{"formula": "α-aluminium oxide", "case": "Au(Al), charge -2, atom: Al with 6 O at 1.87 to 1.96 Å, 3.2 Å from the defect", "xc": "r2SCAN ΔSCF", "remark": "such values missed their lab check, which had only other elements", "ΔE_B(Al 2p) relative to the perfect crystal [eV]": -1.24, "Al 2p BE shift due to initial-state effects, relative to the perfect lattice [eV]": -1.24, "core-hole screening component of the aluminum 2p XPS chemical shift vs. the defect-free crystal [eV]": 0.00}
{"formula": "sandwich of non-crystalline Al₂O₃ between TiN(001) slabs (oxygen content raised by 5.2 atoms per nm²)", "case": "Al atom (bonded to 4 O at 1.75 to 1.92 Å; 2.8 Å from the defect's centre; 3.3 Å into the amorphous Al2O3 from the electrode's outer plane) at an O vacancy (1.9 Å into the amorphous Al2O3 from the electrode's outer plane) in a stack", "xc": "PBEsol ΔSCF on r2SCAN geometries", "remark": "atoms' shifts narrowly missed their lab check; one small model of the interface; the stack has a lower, rebuilt form; the frozen core made Al's shifts 12% off in test molecules", "Al 2p chemical shift relative to the same atom in the absence of the defect [eV]": 0.56, "Al 2p initial-state shift referenced to the same atom without the defect [eV]": 0.50, "Al 2p chemical shift due to final-state effects, relative to the same atom in the defect-free system [eV]": 0.06}
{"formula": "Al₂O₃/GaN(0001) stack", "case": "Al atom (bonded to 5 O at 1.76 to 2.20 Å; 3.9 Å into the amorphous Al2O3 from the interface at the N face (000-1) of GaN) in a stack", "xc": "r2SCAN ΔSCF on HSE06 geometries", "remark": "atoms' shifts narrowly missed their lab check; one small model of the interface; the glass has partly ordered; the frozen core made Al's shifts 12% off in test molecules", "ΔE_B(Al 2p) referenced to the average line position inside the a-Al₂O₃ layer [eV]": 0.27}
{"formula": "Al₂O₃ on gallium-terminated (001) GaAs", "case": "Al atom (bonded to 5 O at 1.81 to 1.93 Å; 3.4 Å into the amorphous Al2O3 from the interface) in a stack", "xc": "PBEsol ΔSCF on HSE06 geometries", "remark": "atoms' shifts narrowly missed their lab check; one small model of the interface; the frozen core made Al's shifts 12% off in test molecules", "ΔE_B(Al 2p) referenced to the average line position inside the a-Al₂O₃ layer [eV]": 0.01, "initial-state Al 2p CLS (vs. a-Al₂O₃ interior average) [eV]": 0.12, "final-state contribution to the Al 2p core-level shift relative to the mean line inside the amorphous Al₂O₃ [eV]": -0.11}
{"formula": "SnO(001) capped with amorphous Al₂O₃", "case": "Al atom (bonded to 5 O at 1.80 to 1.94 Å; 5.2 Å into the amorphous Al2O3 from the interface) in a stack", "xc": "r2SCAN ΔSCF on HSE06+D3(BJ) geometries", "remark": "atoms' shifts narrowly missed their lab check; one small model of the interface; the frozen core made Al's shifts 12% off in test molecules", "ΔE_B(Al 2p) referenced to the average line position inside the a-Al₂O₃ layer [eV]": 0.33}
{"formula": "monoclinic indium gallium zinc oxide (InGaZnO₄)", "sg": "P2/m", "case": "(Mg(Zn)–Al(Ga)) defect complex, Ga and Zn ordered in rows, charge 0, atom: Al with 5 O at 1.80 to 2.08 Å, part of the defect", "xc": "r2SCAN ΔSCF", "remark": "such values missed their lab check, which had only other elements", "Al 2p XPS chemical shift vs. Al on the Ga site (q = 0) [eV]": -0.01, "initial-state component of the Al 2p XPS chemical shift, referenced to aluminum substituting for gallium in the 0 charge state [eV]": -0.03, "core-hole screening contribution to the Al 2p binding-energy shift with respect to substitutional Al_Ga with charge 0 [eV]": 0.02}
{"formula": "Al₂O₃/In₀.₅Ga₀.₅As(110) stack", "case": "Al atom (bonded to 4 O at 1.75 to 1.79 Å; 5.6 Å into the amorphous Al2O3 from the interface) in a stack", "xc": "HSE06 ΔSCF", "remark": "atoms' shifts narrowly missed their lab check; one small model of the interface; the alloy is an ordered stand-in; the frozen core made Al's shifts 12% off in test molecules", "ΔE_B(Al 2p) referenced to the average line position inside the a-Al₂O₃ layer [eV]": 0.18}
{"formula": "zinc-blende AlAs", "sg": "F-43m", "case": "vacancy of Al, charge -3, atom: Al with 4 As at 2.40 to 2.49 Å, 3.9 Å from the defect", "xc": "HSE06 ΔSCF on r2SCAN geometries", "remark": "such values missed their lab check, which had only other elements", "ΔE_B(Al 2p) relative to the perfect crystal [eV]": -1.06}
{"formula": "Al₂O₃/Al₀.₂₅Ga₀.₇₅N(0001) stack", "case": "Al atom (bonded to 4 O at 1.69 to 1.79 Å; 4.5 Å into the amorphous Al2O3 from the interface at the Ga face (0001) of Al0.25Ga0.75N) in a stack", "xc": "PBEsol ΔSCF on HSE06 geometries", "remark": "atoms' shifts narrowly missed their lab check; one small model of the interface; the glass has partly ordered; the frozen core made Al's shifts 12% off in test molecules; includes this model's interface dipole", "ΔBE(Al 2p) vs. the Al₀.₂₅Ga₀.₇₅N interior mean [eV]": 0.57, "Al 2p core-level shift in the initial-state approximation, referenced to the mean line inside the Al₀.₂₅Ga₀.₇₅N [eV]": -0.18, "total minus initial-state Al 2p core-level shift (both relative to the mean line inside the Al₀.₂₅Ga₀.₇₅N) [eV]": 0.75}
{"formula": "wurtzite AlN", "sg": "P63mc", "case": "S on N's site next to a vacancy of N, charge 0, atom: Al with 2 N at 1.89 to 1.90 Å, 1 S at 2.31 Å and 1 Al at 2.54 Å, 1.7 Å from the defect", "xc": "PBEsol ΔSCF on r2SCAN geometries", "remark": "such values missed their lab check, which had only other elements", "ΔE_B(Al 2p) relative to the perfect crystal [eV]": -0.75}
{"formula": "a-Al₂O₃/β-Ga₂O₃(-201)", "case": "Al atom (bonded to 3 O at 1.79 to 1.86 Å and 1 Al at 2.63 Å; 1.6 Å from the defect's centre; 4.7 Å into the amorphous Al2O3 from the interface) at an O vacancy (charge 0; 5.4 Å into the amorphous Al2O3 from the interface) in a stack", "xc": "HSE06 ΔSCF", "remark": "atoms' shifts narrowly missed their lab check; one small model of the interface; the glass has partly ordered; the frozen core made Al's shifts 12% off in test molecules", "Al 2p XPS peak shift toward higher binding energy from the average position inside the amorphous Al₂O₃ before the defect is introduced [eV]": -1.16}
{"formula": "Al2O3 on Si(001)", "case": "Al atom (bonded to 5 O at 1.78 to 1.97 Å; 1.9 Å into the amorphous Al2O3 from the interface) in a stack", "xc": "PBEsol ΔSCF on HSE06 geometries", "remark": "atoms' shifts narrowly missed their lab check; one small model of the interface; the frozen core made Al's shifts 12% off in test molecules", "ΔE_B(Al 2p) referenced to the average line position inside the a-Al₂O₃ layer [eV]": -0.10, "initial-state Al 2p CLS (vs. a-Al₂O₃ interior average) [eV]": 0.21, "final-state contribution to the Al 2p core-level shift relative to the mean line inside the amorphous Al₂O₃ [eV]": -0.31}
{"formula": "elemental silicon (Si)", "case": "(Liᵢ–Al(Si)) defect complex, charge 0, atom: Al with 4 Si at 2.37 to 2.47 Å and 1 Li at 2.44 Å, part of the defect", "xc": "PBEsol ΔSCF on r2SCAN geometries", "remark": "such values missed their lab check, which had only other elements; one k-point can split like atoms by about 0.3 eV", "Al 2p XPS chemical shift vs. Al on the Si site (q = -1) [eV]": 0.52}
{"formula": "bilayer of a-Al₂O₃ on top of a-InGaZnO₄", "case": "Al atom (bonded to 4 O at 1.74 to 1.81 Å; 3.0 Å from the defect's centre; 1.3 Å into the amorphous Al2O3 from the interface) at an O vacancy (charge +2; 2.0 Å into the amorphous Al2O3 from the interface) in a stack", "xc": "PBEsol ΔSCF on HSE06 geometries", "remark": "atoms' shifts narrowly missed their lab check; one small model of the interface; includes a wider rearrangement of the stack; the frozen core made Al's shifts 12% off in test molecules; not converged with the cell's size", "Al 2p chemical shift relative to the same atom in the absence of the defect [eV]": 0.58, "Al 2p initial-state shift referenced to the same atom without the defect [eV]": 0.59}
{"formula": "bilayer of a-Al₂O₃ on top of a-SiO₂", "case": "Al atom (bonded to 1 H at 1.68 Å and 4 O at 1.79 to 1.96 Å; bonded to the added H; 1.6 Å into the amorphous Al2O3 from the interface) at interstitial H (charge -1; 2.2 Å into the amorphous Al2O3 from the interface) in a stack", "xc": "PBEsol ΔSCF on HSE06 geometries", "remark": "atoms' shifts narrowly missed their lab check; one small model of the interface; includes a wider rearrangement of the stack; the frozen core made Al's shifts 12% off in test molecules", "Al 2p chemical shift relative to the same atom in the absence of the defect [eV]": -0.78, "Al 2p initial-state shift referenced to the same atom without the defect [eV]": -0.54, "Al 2p chemical shift due to final-state effects, relative to the same atom in the defect-free system [eV]": -0.24}
{"formula": "coherently strained Al₀.₂₅Ga₀.₇₅N on GaN(0001)", "case": "Al atom (bonded to 4 N at 1.85 to 2.13 Å; 2.0 Å from the defect's centre; 0.7 Å into the Al0.25Ga0.75N from the interface at the Ga face (0001) of GaN) at interstitial H (charge +1; 2.7 Å into the Al0.25Ga0.75N from the interface at the Ga face (0001) of GaN) in a stack", "xc": "HSE06 ΔSCF", "remark": "atoms' shifts narrowly missed their lab check; one small model of the interface; the alloy is an ordered stand-in; the frozen core made Al's shifts 12% off in test molecules", "Al 2p BE shift (reference: mean line position inside defect-free Al₀.₂₅Ga₀.₇₅N) [eV]": 1.04}
{"formula": "monoclinic HfO₂(001) slab confined between the (001) faces of two Ti₃AlC electrodes", "case": "Al atom (bonded to 1 O at 1.83 Å and 8 Ti at 2.67 to 3.16 Å; bonded to the added O; 4.1 Å into the electrode from the electrode's outer plane) at interstitial O (4.1 Å into the electrode from the electrode's outer plane) in a stack", "xc": "r2SCAN ΔSCF", "remark": "atoms' shifts narrowly missed their lab check; one small model of the interface; the stack's own moments are left out; the frozen core made Al's shifts 12% off in test molecules", "shift in the aluminum 2p binding energy from its average in the interior of the electrode in the structure without the defect [eV]": 0.48}
{"formula": "amorphous Al2O3 on amorphous InGa3Zn2O8", "case": "Al atom (bonded to 5 O at 1.82 to 1.97 Å; 4.7 Å into the amorphous Al2O3 from the interface) in a stack", "xc": "r2SCAN ΔSCF on HSE06 geometries", "remark": "atoms' shifts narrowly missed their lab check; one small model of the interface; the frozen core made Al's shifts 12% off in test molecules", "ΔE_B(Al 2p) referenced to the average line position inside the a-Al₂O₃ layer [eV]": -0.23}
{"formula": "low quartz (silicon(IV) oxide)", "case": "(F(O)–Al(Si)) defect complex, charge 0, atom: Al with 3 O at 1.68 to 1.70 Å and 1 F at 1.89 Å, part of the defect", "xc": "r2SCAN ΔSCF", "remark": "such values missed their lab check, which had only other elements", "Al 2p XPS chemical shift vs. Al on the Si site (q = -1) [eV]": 2.15, "initial-state component of the Al 2p XPS chemical shift, referenced to aluminum substituting for silicon in the -1 charge state [eV]": 2.05, "core-hole screening contribution to the Al 2p binding-energy shift with respect to substitutional Al_Si with charge -1 [eV]": 0.10}
{"formula": "amorphous HfO2 on amorphous Al2O3", "case": "Al atom (bonded to 5 O at 1.82 to 1.97 Å; 1.6 Å from the defect's centre; 0.1 Å into the amorphous HfO2 from the interface) at an O vacancy (charge +1; spin moment 1 μB; 1.7 Å into the amorphous HfO2 from the interface) in a stack", "xc": "r2SCAN ΔSCF on HSE06 geometries", "remark": "atoms' shifts narrowly missed their lab check; one small model of the interface; the mean of any spin-split line; includes a wider rearrangement of the stack; the carrier is trapped on other atoms nearby; the frozen core made Al's shifts 12% off in test molecules", "Al 2p chemical shift relative to the same atom in the absence of the defect [eV]": -0.09}
{"formula": "bilayer of a-Al₂O₃ on top of a-In₃GaZn₂O₈", "case": "Al atom (bonded to 4 O at 1.74 to 1.88 Å; 2.7 Å from the defect's centre; 5.0 Å into the amorphous Al2O3 from the interface) at an O vacancy with added N (charge +1; 5.2 Å into the amorphous Al2O3 from the interface) in a stack", "xc": "PBEsol ΔSCF on HSE06 geometries", "remark": "atoms' shifts narrowly missed their lab check; one small model of the interface; includes a wider rearrangement of the stack; the frozen core made Al's shifts 12% off in test molecules", "Al 2p XPS peak shift toward higher binding energy from the average position inside the amorphous Al₂O₃ before the defect is introduced [eV]": 0.29, "initial-state term of the Al 2p XPS chemical shift, measured from the mean peak position within the amorphous Al₂O₃ layer of the model without the defect [eV]": 0.22, "Al 2p CLS, screening part (ref. mean line inside defect-free a-Al₂O₃) [eV]": 0.07}
{"formula": "amorphous Al2O3 on amorphous Si3N4", "case": "Al atom (bonded to 1 O at 1.72 Å and 3 N at 1.81 to 1.94 Å; 0.8 Å into the amorphous Si3N4 from the interface) in a stack", "xc": "HSE06 ΔSCF", "remark": "atoms' shifts narrowly missed their lab check; one small model of the interface; the frozen core made Al's shifts 12% off in test molecules; the band offset between the layers probably has the wrong sign", "ΔE_B(Al 2p) referenced to the average line position inside the a-Al₂O₃ layer [eV]": -1.72}
{"formula": "monoclinic ordered Hf₀.₅Zr₀.₅O₂", "sg": "Pc", "case": "(V(O)–Al(Hf)) defect complex, polar orthorhombic phase, Hf and Zr in alternate (001) planes, charge -1, on the O site with 2 Hf at 2.13 to 2.25 Å and 2 Zr at 2.13 to 2.26 Å, atom: Al with 6 O at 1.90 to 2.15 Å, part of the defect", "xc": "HSE06 ΔSCF on r2SCAN geometries", "remark": "such values missed their lab check, which had only other elements", "Al 2p XPS chemical shift vs. Al on the Hf site (q = -1) [eV]": -0.31}
{"formula": "bilayer of a-Al₂O₃ on top of a-InGaZn₄O₇", "case": "Al atom (bonded to 5 O at 1.74 to 2.09 Å; 5.4 Å into the amorphous Al2O3 from the interface) in a stack", "xc": "HSE06 ΔSCF", "remark": "atoms' shifts narrowly missed their lab check; one small model of the interface; the frozen core made Al's shifts 12% off in test molecules", "ΔE_B(Al 2p) referenced to the average line position inside the a-Al₂O₃ layer [eV]": 0.02}
{"formula": "amorphous ZrO2 on amorphous Al2O3", "case": "Al atom (bonded to 5 O at 1.78 to 1.97 Å; 1.7 Å from the defect's centre; 3.0 Å into the amorphous Al2O3 from the interface) at an O vacancy (charge +2; 3.1 Å into the amorphous Al2O3 from the interface) in a stack", "xc": "HSE06 ΔSCF", "remark": "atoms' shifts narrowly missed their lab check; one small model of the interface; includes a wider rearrangement of the stack; atoms move off their sites; the defect has rebonded away from its first site; the frozen core made Al's shifts 12% off in test molecules", "Al 2p chemical shift relative to the same atom in the absence of the defect [eV]": 1.12}
{"formula": "β-gallia", "case": "(F(O)–Al(Ga)) defect complex, charge +1, on the Ga site with 6 O at 1.94 to 2.07 Å and the O site with 3 Ga at 1.84 to 1.94 Å, atom: Al with 5 O at 1.85 to 1.98 Å and 1 F at 2.02 Å, part of the defect", "xc": "PBEsol ΔSCF on r2SCAN geometries", "remark": "such values missed their lab check, which had only other elements", "Al 2p XPS chemical shift vs. Al on the Ga site (q = 0) [eV]": 0.74}
{"formula": "m-zirconium oxide", "case": "(Hᵢ–Al(Zr)) defect complex, charge -2, atom: Al with 5 O at 1.86 to 2.04 Å, part of the defect", "xc": "r2SCAN ΔSCF", "remark": "such values missed their lab check, which had only other elements", "Al 2p XPS chemical shift vs. Al on the Zr site (q = -1) [eV]": -0.49, "initial-state component of the Al 2p XPS chemical shift, referenced to aluminum substituting for zirconium in the -1 charge state [eV]": -0.49, "core-hole screening contribution to the Al 2p binding-energy shift with respect to substitutional Al_Zr with charge -1 [eV]": 0.00}
{"formula": "zinc monoxide (ZnO)", "case": "(V(Zn)–Al(Zn)) defect complex, charge -1, atom: Al with 4 O at 1.73 to 1.80 Å, part of the defect", "xc": "HSE06 ΔSCF on r2SCAN geometries", "remark": "such values missed their lab check, which had only other elements", "Al 2p XPS chemical shift vs. Al on the Zn site (q = +1) [eV]": -1.06}
{"formula": "Al₂SiO₅/GaN(0001) stack", "case": "Al atom (bonded to 5 O at 1.72 to 2.01 Å; 4.8 Å into the amorphous Al2SiO5 from the interface at the Ga face (0001) of GaN) in a stack", "xc": "HSE06 ΔSCF", "remark": "atoms' shifts narrowly missed their lab check; one small model of the interface; the frozen core made Al's shifts 12% off in test molecules", "ΔE_B(Al 2p) referenced to the average line position inside the a-Al₂SiO₅ layer [eV]": 0.06}
{"formula": "Al₂O₃ on indium-terminated (001) InP", "case": "Al atom (bonded to 4 O at 1.75 to 1.82 Å; 6.2 Å into the amorphous Al2O3 from the interface) in a stack", "xc": "PBEsol ΔSCF on HSE06 geometries", "remark": "atoms' shifts narrowly missed their lab check; one small model of the interface; the frozen core made Al's shifts 12% off in test molecules", "ΔE_B(Al 2p) referenced to the average line position inside the a-Al₂O₃ layer [eV]": 0.18, "initial-state Al 2p CLS (vs. a-Al₂O₃ interior average) [eV]": 0.10, "final-state contribution to the Al 2p core-level shift relative to the mean line inside the amorphous Al₂O₃ [eV]": 0.08}